Calculated properties

## SrLi2Na2P2 in R-3m, (11-20) facet, slab thickness = 8.8 Å
r²SCAN+D3(BJ)-ATM results
EA: 2.2 eV

## In3Al2P3Sb2 in Cm, (010) surface, 6.3 Å film
vdW-DF2 results
EA: 4.9 eV

## MgCuP in F-43m, (110) surface, 10.2 Å film
r²SCAN+D4 results
EA: 3.3 eV

## CrCsTe2 in R-3m, (11-20) facet, slab thickness = 8.3 Å
r²SCAN+rVV10 results
EA: 3.3 eV